bond scission in (CH3)2NNH2* to give N(CH3)2* and NH2* on Mo(110) with a pre-existing CH2CHCHCH2 adlayer of density 1.8 nm⁻², supercell area of 1.12 nm² by optB88-vdW//rev-vdW-DF2 (remark: the same calculation in rev-vdW-DF2 missed its lab check on clean surfaces' barriers; the layer has a lower arrangement that the search missed; any barrier to entering the layer is left out) → energy of the transition state relative to the gas-phase reactant -1.33 eV
the reaction CH3CH2OH* → CH2CH2OH* + H* on Ir(111) precovered with 7.8 Cl per nm², 1.03 nm² cell by RPBE//rev-vdW-DF2 (remark: the barrier may be too high, as the path starts above the reactants' lowest state; the search may have missed a lower arrangement of the layer) → energy of the transition state relative to the gas-phase reactant 2.31 eV, energy of the transition state less that on the clean surface, both relative to the gas 1.38 eV
reaction Rh(C2H4)2(Cp)* → Rh(C2H4)2* + (Cp)* on Rh(111) precovered with 1.3 (Cp) per nm², supercell area of 1.57 nm² by optB88-vdW//rev-vdW-DF2 (remark: the same calculation in rev-vdW-DF2 missed its lab check on clean surfaces' barriers; the path may rise further; any barrier to entering the layer is left out; only an estimate, as no saddle converged) → energy of the transition state relative to the gas-phase reactant -0.65 eV
the reaction Ru(Me-amd)2(CO)2* → Ru(Me-amd)(CO)2* + Me-amd* on Ru(10-15) precovered with 5.9 O per nm², 1.69 nm² cell, Me-amd: N,N'-dimethylacetamidinate by RPBE//rev-vdW-DF2 (remark: the layer rearranges into a higher form than its reference, and a lower one may exist; the search may have missed a lower arrangement of the layer) → energy of the transition state relative to the gas-phase reactant 0.42 eV
the reaction CuCl* → Cu* + Cl* on Al-terminated θ-CuAl2(001) precovered with 6.2 C2H5 per nm², 1.46 nm² cell by rev-vdW-DF2 (remark: this method missed its lab check on clean surfaces' barriers; the layer has a lower arrangement that the search missed; the surface itself rearranges; any barrier to entering the layer is left out) → energy of the transition state relative to the gas-phase reactant -1.99 eV
reaction Pt(CH3)2(CO)2* → Pt(CH3)(CO)2* + CH3* on Si-terminated PtSi(011) (axes b < a < c) precovered with 15.8 Si per nm², supercell area of 1.58 nm² by r2SCAN+rVV10//rev-vdW-DF2 (remark: the same calculation in rev-vdW-DF2 missed its lab check on clean surfaces' barriers; the barrier may be too high, as the path starts above the reactants' lowest state; the surface itself rearranges; the search may have missed a lower arrangement of the layer) → energy of the transition state relative to the gas-phase reactant -0.50 eV, energy of the transition state less that on the clean surface, both relative to the gas 0.88 eV
MoO2Br2* → MoOBr2* + O* on Mo-precovered, Si-terminated tetragonal MoSi2(112) (19.4 Mo/nm²), supercell area of 1.24 nm² by RPBE//rev-vdW-DF2 (remark: the barrier may be far too high, as the path may not begin at the reactant's lowest pose) → energy of the transition state relative to the gas-phase reactant -4.61 eV
reaction Ti(CH3)2Cp2* → Ti(CH3)Cp2* + CH3* on Si-terminated C54-TiSi2(111) precovered with 17.6 Ti per nm², supercell area of 1.82 nm² by RPBE//rev-vdW-DF2 (remark: the program warned about an electronic state; a lower path, on which other bonds change too, may exist; only an estimate, as no saddle converged) → energy of the transition state relative to the gas-phase reactant -0.39 eV
reaction Ni(dmap)2* → Ni(dmap)* + dmap* on Al/Ni-terminated NiAl(110) precovered with 1.8 CH3CH(CH2)CH3 per nm², 1.64 nm² cell, dmap: 1-dimethylamino-2-propoxide by r2SCAN+rVV10//rev-vdW-DF2 (remark: the same calculation in rev-vdW-DF2 missed its lab check on clean surfaces' barriers; the path may rise further; any barrier to entering the layer is left out; only an estimate, as no saddle converged; DFT didn't follow the whole path) → energy of the transition state relative to the gas-phase reactant -2.20 eV
reaction Co(iPr-amd)2* → Co(iPr-amd)* + iPr-amd* on Si-terminated CoSi2(111) precovered with 0.7 iPr-amd per nm², 1.49 nm² cell, iPr-amd: N,N'-diisopropylacetamidinate by RPBE//rev-vdW-DF2 (remark: a lower path may have been missed; only an estimate, as no saddle converged; may be bound too weakly, as this method favours another spin) → energy of the transition state relative to the gas-phase reactant 4.35 eV
dissociation of adsorbed AlH(CH3)2 into adsorbed Al(CH3)2 and H on the I-covered, Al-terminated Al3Ta(110) surface (5.7 I nm⁻²), supercell area of 1.4 nm² by r2SCAN+rVV10//rev-vdW-DF2 (remark: the same calculation in rev-vdW-DF2 missed its lab check on clean surfaces' barriers; any barrier to entering the layer is left out) → energy of the transition state relative to the gas-phase reactant -1.17 eV